[rev-vdW-DF2] hexagonal MoNbSeTe3 (space group P-6m2): average volume per atom = 25 A^3/atom
[r2SCAN+SOC] monoclinic Fe2YLaCSi2 (space group Cm): electronic DOS in a window of about ±0.2 eV centered on the Fermi energy = 0.413 states/eV per atom
[PBEsol] Ca2WSeO8 (space group P2/c), +0.75% uniaxial strain along [100]: calculated direct gap E_g,dir = 3.503 eV
[PET-OMAD-S (machine-learned potential)] tetragonal Ga3LiCa (space group I-4m2): average volume per atom = 19 A^3/atom
[LDA+U] H4CuO2F2 (space group C2/m): highest spin moment of any atom = 0.766 μ_B; vs expt.: ordered moment = 0.8 μB (for Cu, neutron diffraction)
[PET-OMat-S (machine-learned potential)] monoclinic In4PAsSb2 (space group C2): speed of sound (longitudinal, polycrystalline) = 3.759 km s⁻¹, polycrystalline transverse sound velocity = 2.081 km s⁻¹, elastic-constant Debye temperature T_D = 217.2 K
[r2SCAN] VCl3, 2D sheet: calculated energy gap = 0.5 eV
[PET-OMat-S (machine-learned potential)] ZrTe2, 2D sheet: mean 2D Young's modulus = 39.21 N/m